{"compound": "wurtzite AlN", "space_group": "P63mc", "system": "Sn on Al's site, charge 0, spin 1/2, about Cs symmetry, nucleus: N with 3 Al at 1.85 to 1.88 Å and 1 Sn at 2.16 Å, 2.16 Å from the atom with the most spin, mean of 3 alike", "method": "DFT-HSE06", "remark": "this charge is never the stable one", "smallest-magnitude principal value of the ¹⁴N hyperfine tensor [MHz]": 62.7, "¹⁴N HFC principal value Aii (second largest in magnitude) [MHz]": 63.0, "¹⁴N hyperfine A-tensor eigenvalue with the largest absolute value [MHz]": 85.0, "core contribution to A_iso(¹⁴N) [MHz]": -6.29}